First-principles data

Compound & Symmetry & System & Method & Remark & Result \\
\hline
LaPS₄ & I4₁/acd & Hf(La) defect, position 8a, x/a = 0, y/b = 0.25, z/c = 0.38 & r²SCAN+rVV10 with HSE06 band edges & further charges may be stable & emission width at 300 K (hole capture at charge -1) 0.55 eV \\
3R-InAgO₂ & - & Sn(In) defect & DD-RSH-CAM & - & transition level above valence band (+1/0) 2.30 eV; transition level below conduction band (+1/0) 0.06 eV \\
ordered CdSe₀.₅S₀.₅ & P-4m2 & V(Cd) defect, in the growth environment that most promotes this defect & r²SCAN+rVV10 with HSE06 band edges & - & formation energy with Fermi level at valence band top (charge +4) 2.31 eV; formation energy with Fermi level at valence band top (charge +2) 1.56 eV; formation energy with Fermi level at valence band top (charge +1) 2.50 eV; formation energy with Fermi level at valence band top (charge 0) 2.31 eV; formation energy with Fermi level at valence band top (charge -1) 2.78 eV; formation energy with Fermi level at valence band top (charge -2) 3.90 eV \\
(110) SnNiMgO₄ surface & Imma & top layer half a layer of Mg, then NiSnO₄, from the bulk band edges & hybrid DFT (HSE06) & - & electron affinity 3.10 eV \\
(110) SrSi₆ surface & Cmcm & top layer 2 Si, then Sr & DFT (r2SCAN) & - & tensile surface stress averaged over directions -0.8 N/m \\
(110) Cd₂HgMgS₄ surface & I-42m & top layer MgHgS₂, then Cd₂S₂, from the bulk band edges & hybrid DFT (HSE06) & - & ionization potential 6.67 eV \\
(010) GaP₃O₉ surface & P2₁/c & top layer O, then PO & DFT (r2SCAN) & - & surface energy 0.41 J/m2 \\
BeSiAsP & Cc & V(Si) defect & r²SCAN with HSE06 band edges & further charges may be stable & transition level above valence band (+2/+1) 0.22 eV; transition level below conduction band (+2/+1) 1.49 eV; transition level above valence band (+1/0) 0.67 eV; transition level below conduction band (+1/0) 1.04 eV; transition level above valence band (0/-2) 1.59 eV; transition level below conduction band (0/-2) 0.12 eV \\
AuMnSb & F-43m & dilute Ge impurity & DFT (r2SCAN) & it replaces Sb; with a chemical potential of 0.0 eV for the replaced atom & heat of solution from its element 0.00 eV \\
TiSr₂O₃F₂ & P4/nmm & N(O) defect, 4f site at (0.75, 0.25, 0.29), at the chemical potential limit giving the lowest defect formation energy & r²SCAN with HSE06 band edges & further charges may be stable & formation energy with Fermi level at valence band top (charge 0) 1.87 eV; formation energy with Fermi level at valence band top (charge -1) 3.72 eV \\
alpha-Bi₂O₅Se & - & S(O) defect, 8d: 0.42, 0.15, 0.17 & r²SCAN+rVV10 with HSE06 band edges & - & transition level above valence band (0/-2) 2.74 eV; transition level below conduction band (0/-2) 1.32 eV \\
(100) VH₂ surface & I4/mmm & top layer half a layer of VH₂, then VH₂ & DFT (r2SCAN) & - & outer atoms move out from slab middle (H) 0.12 Å; outer atoms move out from slab middle (V) -0.15 Å \\
CsK2 & P63/mmc & (10-10) surface, ending in Cs2K over 2 K & DFT (r2SCAN) & - & surface energy 0.10 J/m2 \\
(010) Ga₂Ba₄O₇ surface & P2₁/c & top layer Ba, then Ba₂O, from the bulk band edges & DFT (r2SCAN) & - & ionization potential 3.90 eV \\
SmBO3 & P-1 & Ge on B's site, site 2i at 0.02 0.79 0.24 & r²SCAN with HSE06 band edges & further charges may be stable & zero phonon line (hole capture at charge 0) 3.63 eV; relaxation energy (hole capture at charge 0) 2.27 eV; mean phonon energy (hole capture at charge 0) 41 meV; lower bound on the Huang Rhys factor (hole capture at charge 0) 54.9; classical barrier to nonradiative capture (hole capture at charge 0) 0.21 eV; emission peak if radiative (hole capture at charge 0) 1.36 eV \\
α-quartz GeO₂ & - & Al(Ge)-F(O) pair & hybrid DFT (HSE06) & - & binding energy (positive if they attract) (Fermi level at the host's own trapped hole's level) 0.16 eV; binding energy (positive if they attract) (Fermi level at mid-gap) 1.53 eV; binding energy (positive if they attract) (between neutral defects) 4.77 eV \\
Ru₂NiBa₃O₉ & P6₃/mmc & - & r²SCAN+U & - & computed least direct gap 1.36 eV \\
Y₄GeTe₄ & C2/m & Ge(Te) defect, 4i site at (0.19, 0, 0.8), under the growth conditions most favorable for the defect & r²SCAN+rVV10 with HSE06 band edges & further charges may be stable & formation energy with Fermi level in mid gap 1.82 eV \\
(100) CoTa₄P surface & P4/mcc & top layer P, then Ta & DFT (r2SCAN) & - & work function 4.47 eV \\
(001) SnFeAg₂S₄ surface & I-42m & top layer half a layer of Ag, then 2 S, pattern: 2 of 2 that end so & DFT (r2SCAN) & - & moment within spheres of topmost atoms (Fe) 3.30 μB \\
W₀.₉₅V₀.₀₅S₂ & R3m & disordered solid solution & r²SCAN+rVV10 & - & mixing energy 0.7 meV/atom; interaction parameter 0.047 eV per shared site; net spin moment 0.00 μB/atom; density 7.43 g/cm³; volume above Vegard's law -0.6 % \\
(010) Au₂Tl₂P₂Se₆ surface & C2/m & top layer 2 Se (out of AuSe₂), then Au (out of AuSe₂) and Tl₂P₂Se₂ & r²SCAN+rVV10 & - & outer atoms move out from slab middle (Se) -0.03 Å \\
LaTlGeSe₄ & Pbca & Sb(Ge) defect & r²SCAN+rVV10 with HSE06 band edges & further charges may be stable & zero phonon line (hole capture at charge -1) 1.02 eV; relaxation energy (hole capture at charge -1) 0.50 eV; mean phonon energy (hole capture at charge -1) 14 meV; lower bound on the Huang Rhys factor (hole capture at charge -1) 35.4; classical barrier to nonradiative capture (hole capture at charge -1) 0.13 eV; emission peak if radiative (hole capture at charge -1) 0.52 eV \\
TbSF & P4/nmm & Sᵢ defect & r²SCAN with HSE06 band edges & 4f levels left out & transition level above valence band (+2/+1) 0.46 eV; transition level below conduction band (+2/+1) 1.72 eV; transition level above valence band (+1/0) 0.73 eV; transition level below conduction band (+1/0) 1.44 eV \\